Calculated properties

When RbZnCdBO3Cl2 (R3) is calculated with DFT-HSE06, the highest zone-center phonon frequency of the computed cell is 1269 cm-1 and the ΔH<sub>mix</sub> relative to RbZn<sub>2</sub>BO<sub>3</sub>Cl<sub>2</sub> (R32) and RbCd<sub>2</sub>BO<sub>3</sub>Cl<sub>2</sub> (R32) is -1.088 meV/atom.
When HfH<sub>2</sub>SeS (C2/m) is calculated with r2SCAN+D3(BJ), the heat of formation is -1.0 eV atom⁻¹.